Within r2SCAN, Au3 Cs3 P2 in R-3m, #166 is found to have a formation energy of -0.62 eV per atom.
Al3 Au1 Sr1 in I4mm, #107 was studied in r2SCAN, where its formation energy equals -0.54 eV per atom.
Within r2SCAN+rVV10, Be2 O2 Sb1 in P2_1/c, #14 is found to have a formation energy of -2.25 eV per atom.
Experimentally, SiO2 (P41212) has a formation enthalpy of -909.5 kJ/mol (α-cristobalite, 298 K). α-cristobalite SiO2 in P4_12_12, #92 was studied in r2SCAN0, where its formation energy equals -3.10 eV per atom.
Within r2SCAN+rVV10, Ca2 Fe1 Ir1 O6 in P2_1/c, #14 is found to have a formation energy of -2.14 eV per atom.
Tl2AgSbSe3 in P213 was studied in r2SCAN+rVV10, where its formation energy equals -0.30 eV per atom.
Within PBE, monoclinic double perovskite La2MgHfO6 is found to have a formation energy of -3.32 eV per atom.
Al2Si3O8F2 in Cm was studied in r2SCAN, where its formation energy equals -3.19 eV per atom.
Th2MnAl4 in Cmcm was studied in PBE, where its formation energy equals -0.32 eV per atom.
As2 Cs1 In3 Se2 in I-4m2, #119 was studied in r2SCAN+rVV10, where its formation energy equals -0.73 eV per atom.
Gd1 H1 O2 in R3m, #160 was studied in r2SCAN+rVV10, where its formation energy equals -2.71 eV per atom.
Within r2SCAN, HfCoH7 in F-43m is found to have a formation energy of -0.04 eV per atom.
Cl2 Li4 O3 Pb2 in C2/m, #12 was studied in HSE06, where its formation energy equals -1.55 eV per atom.
Within optB86b-vdW, 2H-NbSe2 in P6_3/mmc, #194 is found to have a formation energy of -0.87 eV per atom.
Within PBEsol, B1 F4 I1 Mg1 in P4_2/ncm, #138 is found to have a formation energy of -2.60 eV per atom.
In the lab, Fe3O4 (Fd-3m) shows a formation enthalpy of -1118.4 kJ/mol. CaTi2O4-type Fe3O4 was studied in r2SCAN, where its formation energy equals -1.53 eV per atom.